Computed values

Task: estimate the r2SCAN meta-GGA result for NbAl<sub>2</sub> (#194).
Answer: density 5.17 g/cm3, cohesive energy E<sub>c</sub> 4.90 eV/atom and DOS at the Fermi level 0.595 per eV per atom

Q: What does vdW-DF-cx give for BiSbTe3 (R3m)?
A: The density is 7.21 g/cm3 and the ΔE vs. competing phases is -1 meV/atom.

Task: estimate the HSE06 hybrid DFT result for Be8Si8Sb15N (C2).
Answer: density 4.83 g/cm3 and ΔE vs. competing phases 142 meV/atom

Q: What does r2SCAN meta-GGA give for Mo<sub>6</sub>Co<sub>7</sub> (#166)?
A: The density is 9.84 g/cm3, the ΔE vs. competing phases is 82 meV/atom, the cohesive energy E<sub>c</sub> is 5.04 eV/atom and the DOS at the Fermi level is 0.86 per eV per atom.

Q: What does r2SCAN meta-GGA give for RhSi<sub>2</sub>O(PO<sub>4</sub>)<sub>3</sub> (#150)?
A: The density is 3.05 g/cm3, the ΔE vs. competing phases is 6 meV/atom and the cohesive energy E<sub>c</sub> is 5.60 eV/atom.

Task: estimate the r2SCAN meta-GGA result for La2NiO4 (Cmce).
Answer: density 7.02 g/cm3, ΔE vs. competing phases -5 meV/atom and cohesive energy E<sub>c</sub> 6.38 eV/atom
Measurements on La2NiO4 (Fmmm) find a density of 7.02 g/cm³ (powder, 298 K, from literature cell parameters, X-ray density).

Q: What does r2SCAN meta-GGA give for LiYbO2 (I41/amd)?
A: The density is 7.35 g/cm3, the ΔE vs. competing phases is 14 meV/atom and the cohesive energy E<sub>c</sub> is 5.23 eV/atom.

Q: What does r2SCAN meta-GGA give for LiHf<sub>15</sub>Ge<sub>16</sub> (#8) (NM calculation)?
A: The density is 11.01 g/cm3, the cohesive energy E<sub>c</sub> is 5.62 eV/atom and the DOS at the Fermi level is 0.355 per eV per atom.

Q: What does r2SCAN+rVV10 give for Pb<sub>4</sub>(CO<sub>3</sub>)Br<sub>6</sub>·H<sub>2</sub>O (#11)?
A: The density is 6.52 g/cm3, the ΔE vs. competing phases is -2 meV/atom and the cohesive energy E<sub>c</sub> is 3.86 eV/atom.

Q: What does r2SCAN+rVV10 give for PtAu<sub>2</sub>Sn<sub>4</sub> (#166)?
A: The density is 11.12 g/cm3, the ΔE vs. competing phases is 57 meV/atom, the cohesive energy E<sub>c</sub> is 4.16 eV/atom and the DOS at the Fermi level is 0.40 per eV per atom.

Task: estimate the r2SCAN+rVV10 result for CuC<sub>3</sub>N<sub>7</sub>H<sub>4</sub> (#2).
Answer: density 2.06 g/cm3, ΔE vs. competing phases 400 meV/atom and cohesive energy E<sub>c</sub> 4.44 eV/atom

Task: estimate the HSE06 hybrid DFT result for NiCo<sub>8</sub>Rh<sub>15</sub>S<sub>32</sub> (#12).
Answer: density 5.33 g/cm3 and ΔE vs. competing phases 13 meV/atom

Task: estimate the r2SCAN meta-GGA result for ZrPd<sub>5</sub>Ge (#123).
Answer: density 10.23 g/cm3, ΔE vs. competing phases -7 meV/atom, cohesive energy E<sub>c</sub> 5.01 eV/atom and DOS at the Fermi level 0.25 per eV per atom

Task: estimate the r2SCAN meta-GGA result for Cu3Al (P4/nmm).
Answer: density 7.31 g/cm3, ΔE vs. competing phases 156 meV/atom, cohesive energy E<sub>c</sub> 3.86 eV/atom and DOS at the Fermi level 0.26 per eV per atom

Task: estimate the r2SCAN meta-GGA result for Pr2Zn2I (P-6m2).
Answer: density 6.45 g/cm3, ΔE vs. competing phases -27 meV/atom and DOS at the Fermi level 0.60 per eV per atom

Task: estimate the r2SCAN meta-GGA result for Sc<sub>5</sub>As<sub>2</sub>Se<sub>2</sub> (#64).
Answer: density 5.00 g/cm3, ΔE vs. competing phases 132 meV/atom, cohesive energy E<sub>c</sub> 4.88 eV/atom and DOS at the Fermi level 0.59 per eV per atom

Task: estimate the r2SCAN meta-GGA result for Mg<sub>32</sub>MnPt<sub>16</sub>Sn<sub>15</sub> (#42).
Answer: density 7.66 g/cm3, ΔE vs. competing phases 18 meV/atom, cohesive energy E<sub>c</sub> 3.69 eV/atom and DOS at the Fermi level 0.16 per eV per atom

Task: estimate the r2SCAN meta-GGA result for Bi<sub>7</sub>O<sub>5</sub>F<sub>11</sub> (#5).
Answer: density 8.49 g/cm3, ΔE vs. competing phases -12 meV/atom and cohesive energy E<sub>c</sub> 3.90 eV/atom

Task: estimate the r2SCAN meta-GGA result for SrLaZnRuO<sub>6</sub> (#4).
Answer: density 6.55 g/cm3, ΔE vs. competing phases -16 meV/atom and cohesive energy E<sub>c</sub> 5.45 eV/atom

Task: estimate the vdW-DF3-opt2 result for Ta<sub>2</sub>NbSe<sub>2</sub>S<sub>4</sub> (#63).
Answer: density 6.91 g/cm3, ΔE vs. competing phases 20 meV/atom and DOS at the Fermi level 0.85 per eV per atom

Q: What does r2SCAN meta-GGA give for Sc3C4 (P4/mnc)?
A: The density is 3.59 g/cm3, the ΔE vs. competing phases is -8 meV/atom, the cohesive energy E<sub>c</sub> is 6.63 eV/atom and the DOS at the Fermi level is 0.19 per eV per atom.

Q: What does r2SCAN meta-GGA give for double perovskite Y2NiRuO6?
A: The density is 6.41 g/cm3, the ΔE vs. competing phases is 11 meV/atom and the cohesive energy E<sub>c</sub> is 6.17 eV/atom.

Task: estimate the r2SCAN+rVV10 result for CuPtAsSe2 (Cmc21).
Answer: density 8.49 g/cm3, ΔE vs. competing phases -18 meV/atom, cohesive energy E<sub>c</sub> 4.15 eV/atom and DOS at the Fermi level 0.09 per eV per atom

Q: What does r2SCAN+U give for Al2MoO6 (Pbcn)?
A: The density is 4.80 g/cm3 and the ΔE vs. competing phases is 57 meV/atom.